Computed values

With r²SCAN, we obtain for TiCr2Ir3 [Cmcm] a net magnetic moment of 0.00 μB per atom.
With r²SCAN, we obtain for NbV₃Cr₄Al₄ [P-3m1, #164] (remark: the magnetic order is undecided) a net magnetic moment of 0.32 μB per atom.
With r²SCAN, we obtain for MnHfF₆ [Fm-3m, #225] a net magnetic moment of 0.00 μB per atom.
With r²SCAN+rVV10, we obtain for Tl₄SnS₃ [Pna2₁, #33] a net magnetic moment of 0.00 μB per atom.
With r²SCAN, we obtain for FePd₇Be₈ [I4₁32, #214] (remark: the magnetic order is undecided) a net magnetic moment of 0.00 μB per atom.
Calculations on thortveitite-type scandium pyrogermanate [C2/m, #12] with r²SCAN yield a net magnetic moment of 0.00 μB per atom.
With r²SCAN+U, we obtain for CaMnO(SeO3) [Pnma] a net magnetic moment of 0.00 μB per atom.
With r²SCAN, we obtain for VRuRhIr [Pmmm, #47] a net magnetic moment of 0.00 μB per atom.
Calculations on Na₂OsF₇ [P2₁/c, #14] with r²SCAN yield a net magnetic moment of 0.00 μB per atom.
Calculations on CuSiO [Cmcm, #63] with r²SCAN yield a net magnetic moment of 0.00 μB per atom.
Calculations on NbMn₃Ru₅ [R3, #146] with r²SCAN yield a net magnetic moment of 0.39 μB per atom.
With r²SCAN, we obtain for chromium titanium aluminum carbide (TiCr₂AlC₂) [P6₃/mmc, #194] a net magnetic moment of 0.00 μB per atom.